Calculated properties

Nb4AlC2P (P-6m2), Ge_Al center, substituted fraction x = 1/4; HSEsol; electronic density of states near the Fermi level (within about 0.4 eV): 0.305 states/eV per atom
Ti2Pt (I4/mmm), Ag_Pt center, substituted fraction x = 1/9; HSE06; electronic density of states near the Fermi level (within about 0.4 eV): 0.447 states/eV per atom
ordered PtS0.8Se0.6Te0.6 (P1); rVV10; electronic density of states near the Fermi level (within about 0.4 eV): 0.293 states/eV per atom
cubic Laves phase ZrMo2, W_Mo center, dopant: W, 6.25%; PBEsol; electronic density of states near the Fermi level (within about 0.4 eV): 0.617 states/eV per atom
WFe4Zn (F-43m), neutral Fe vacancy, 24-atom cell; r²SCAN; electronic density of states near the Fermi level (within about 0.4 eV): 0.656 states/eV per atom; near-E_F spin polarization: -5.26 %; cell spin magnetic moment: 29.4 μ_B; maximum spin magnetic moment on a single atom: 2.559 μ_B
InBi3Te4 (I4/mmm); r²SCAN (remark: doubtful); electronic density of states near the Fermi level (within about 0.4 eV): 0.474 states/eV per atom
Ti12PtIn3 (P4/mmm); MS-PBEl; electronic density of states near the Fermi level (within about 0.4 eV): 1.305 states/eV per atom
Sr4Zn (Pm-3m); r²SCAN; electronic density of states near the Fermi level (within about 0.4 eV): 1.257 states/eV per atom